Simulation summary

With BLYP, we obtain for cubic SrTiO₃ a calculated max. energy gap near EF of 1.890 eV and a calculated E_gap (HOMO-LUMO) of 1.890 eV. In the lab, SrTiO3 (Pm-3m) shows a band gap of 3.2 eV (cubic perovskite).
With HSE06 hybrid DFT, we obtain for AlVO₄ (C2/m) a calculated max. energy gap near EF of 3.768 eV and a calculated E_gap (HOMO-LUMO) of 3.768 eV.
With HSE06 hybrid DFT, we obtain for Cl substituting for S (Cl_{S}) (4-fold site) in CaBiS₂Br (C2/m) (1 in every 12 substituted) a calculated max. energy gap near EF of 2.494 eV and a calculated E_gap (HOMO-LUMO) of 0.000 eV.
With HSE06 hybrid DFT, we obtain for a neutral Ga vacancy (site 2 of 2) in Mg3Ga2SnO8 (Cm) (28-atom cell) a calculated max. energy gap near EF of 1.679 eV, a calculated E_gap (HOMO-LUMO) of 1.537 eV, a total spin magnetic moment of the cell of 3 μB and a maximum site-projected spin moment of 0.814 μB.
With r2SCAN+D3(BJ)-ATM, we obtain for chalcopyrite MgSiP₂ a calculated max. energy gap near EF of 1.579 eV and a calculated E_gap (HOMO-LUMO) of 1.579 eV. Experimentally, it has a band gap of 2.03 eV (chalcopyrite, 298 K, pseudodirect, E perpendicular to c, photoconductivity).
Calculations on Mg2SiO4 (Fd-3m) with RS-DDH yield a calculated max. energy gap near EF of 8.639 eV and a calculated E_gap (HOMO-LUMO) of 8.639 eV. When Mg2SiO4 (forsterite, Pnma) is measured, the band gap is 7.8 eV.
With r2SCAN+rVV10, we obtain for Y₂C₃N₆ (C2/m) a calculated max. energy gap near EF of 2.725 eV and a calculated E_gap (HOMO-LUMO) of 2.725 eV.
Calculations on P substituting for Mg (P_{Mg}) in rock salt MgSe (Fm3̄m) (1 in every 16 substituted) with RS-DDH (remark: doubtful) yield a calculated max. energy gap near EF of 1.361 eV. When undoped MgSe (zinc blende, F-43m) is measured, the band gap is 4.05 eV (300 K).
With r2SCAN+SOC, we obtain for KTlSe₃ (Cmc2₁) a calculated max. energy gap near EF of 0.504 eV and a calculated E_gap (HOMO-LUMO) of 0.504 eV.
Calculations on a sheet of Mo₂SSeTe₂ with r2SCAN+D3(BJ) yield a calculated max. energy gap near EF of 1.374 eV and a calculated E_gap (HOMO-LUMO) of 1.374 eV.
Calculations on Pb substituting for Ga (Pb_{Ga}) in In₅Ga₃As₈ (R3) (1 in every 6 substituted) with HSE06 hybrid DFT yield a calculated max. energy gap near EF of 0.494 eV and a calculated E_gap (HOMO-LUMO) of 0.000 eV.
Calculations on CsNaPtAs₂ (C2/c) with DD-r2SCANH yield a calculated max. energy gap near EF of 1.372 eV and a calculated E_gap (HOMO-LUMO) of 1.372 eV.
Calculations on CaF2 (Fm-3m) with r2SCAN0 yield a calculated max. energy gap near EF of 10.65 eV and a calculated E_gap (HOMO-LUMO) of 10.65 eV. In experiments on it, the band gap is 12.1 eV (bulk).
With HSE06 hybrid DFT, we obtain for a sheet of NaSnBr₃ a calculated max. energy gap near EF of 3.084 eV and a calculated E_gap (HOMO-LUMO) of 3.084 eV.
Calculations on Ge substituting for P (Ge_{P}) in Ag₂CuPSe₄ (I4̄) (1 in every 5 substituted) with r2SCAN+SOC yield a calculated max. energy gap near EF of 0.521 eV and a calculated E_gap (HOMO-LUMO) of 0.000 eV.
Calculations on Li₄Ca₂MgSi₂N₆ (C2/m) with M06-2X yield a calculated max. energy gap near EF of 7.316 eV and a calculated E_gap (HOMO-LUMO) of 7.316 eV.
Calculations on In₃GaAl₄N₈ (Cm) with r2SCAN meta-GGA yield a calculated max. energy gap near EF of 1.529 eV and a calculated E_gap (HOMO-LUMO) of 1.529 eV.
With GGA-PBEsol, we obtain for P substituting for O (P_{O}) (site 4 of 4) in Cu₂InGaO₄ (Imm2) (1 in every 16 substituted) (remark: doubtful: the run may have ended in a false, metastable or unconverged electronic or spin state) a calculated max. energy gap near EF of 0.214 eV.
With B3PW91, we obtain for Rb₂LiAlH₆ (P3̄m1) a calculated max. energy gap near EF of 4.022 eV and a calculated E_gap (HOMO-LUMO) of 4.022 eV.
Calculations on Bi substituting for Sn (Bi_{Sn}) in PbCdSn₂Te₄ (P1̄) (1 in every 8 substituted) with HSE06 hybrid DFT (remark: doubtful: the cells may differ in a second way, such as a distortion that only some of them made, so their differences needn't come from the stated change) yield a calculated max. energy gap near EF of 0.268 eV.
With HSE06 hybrid DFT, we obtain for a neutral S vacancy (site 1 of 2) in SrCu2GeS4 (P3221) (24-atom cell) a calculated max. energy gap near EF of 2.011 eV and a calculated E_gap (HOMO-LUMO) of 2.011 eV. Measurements on undoped SrCu2GeS4 (trigonal) find a band gap of 2.8 eV.
Calculations on a neutral P vacancy (site 1 of 6) in In3Ga2AlP6 (Pm) (24-atom cell) with GGA-PBEsol (remark: doubtful: the moment doesn't fit the electron count, so bands are partly filled on this k-mesh) yield a calculated max. energy gap near EF of 0.282 eV and a calculated E_gap (HOMO-LUMO) of 0.000 eV.
With r2SCAN+rVV10, we obtain for Cu substituting for Si in akimotoite (MgSiO3) (R-3) (1 in 8) a calculated max. energy gap near EF of 5.142 eV and a calculated E_gap (HOMO-LUMO) of 0.000 eV. As measured, undoped MgSiO3 (enstatite, Pbca) has a band gap of 8.8 eV (300 K, normal-incidence specular reflectance).
Calculations on C substituting for O (C_{O}) (4-fold site) in MgVO₃ (Cmcm) (1 in every 18 substituted) with r2SCAN meta-GGA yield a calculated max. energy gap near EF of 0.803 eV and a calculated E_gap (HOMO-LUMO) of 0.803 eV.